Calculated properties

According to PBEsol, a (001)-oriented surface of FeB4 in Pnnm (film thickness 9.0 Å) has a work function of 5.42 eV. At the HSE06 level, a (001)-oriented surface of Ta2Pt4Ni3 in C2/m (film thickness 15.1 Å) shows a work function of 4.68 eV. At the r2SCAN level, the (100) surface of theta-Al2O3 in C2/m (11.5 Å film) shows a surface energy of 0.80 J/m2. Experiment gives Al2O3 (phase not stated) a mean surface energy of 0.905 J/m² (polycrystal). At the r2SCAN+rVV10 level, Fe5Co2Pt2Ni in P4mm shows a density of states within about 0.2 eV of the Fermi level of 0.639 states/eV per atom, a spin polarisation near the Fermi level of -59.33 % and a largest spin moment on one atom of 3.333 μB.